Simulation summary

| Compound | System | Method | Enthalpy relative to the Pa-3 structure [meV/atom] |
|---|---|---|---|
| seifertite (silica) | pressure: 8 GPa | non-SCC DFTB (tight binding) | -320.4 |